Calculated properties

[r2SCAN] V_O defect in the interface region of a-Al2O3 on a-InGaZnO4, 4-coordinated site (all Al) in amorphous Al2O3, 5.1 Å away from interface 1 (remark: one site in one model; shallow levels aren't counted; a nearby site is lower; a lower state of another sort isn't counted; a lower structure may be missing): stable charge state across the a-InGaZnO4 band gap = 2 e